DFT results

ordered CdTe<sub>0.25</sub>S<sub>0.75</sub> [P-43m, #215] by LDA -> mean atomic volume 26.1 Å³ per atom
NiPtO4 [P2/m] by rev-vdW-DF2 -> mean atomic volume 10.9 Å³ per atom
TiAu<sub>3</sub> [I4/mmm, #139] by PET-OMat-S (machine-learned potential) -> mean atomic volume 17.3 Å³ per atom
ZnCd3P8 [C222] by PET-OMAD-S (machine-learned potential) -> mean atomic volume 20.8 Å³ per atom
Te2As2S [C2/m] by PET-OMat-S+D3(BJ) (machine-learned potential) (remark: doubtful: it relaxed to a cell whose proportions differ from the given one's by over 8%) -> mean atomic volume 25.0 Å³ per atom
YScAl<sub>2</sub>N<sub>4</sub> [Cmmm, #65] by SevenNet-l3i5 (machine-learned potential) -> mean atomic volume 11.2 Å³ per atom
SrCu<sub>2</sub>Sb<sub>2</sub> [P4/nmm, #129] by CHGNet 0.3.0 (machine-learned potential) -> mean atomic volume 22.8 Å³ per atom
ordered SnGe<sub>0.5</sub>Si<sub>0.5</sub>CN<sub>4</sub> [Pm, #6] by LDA -> mean atomic volume 10.7 Å³ per atom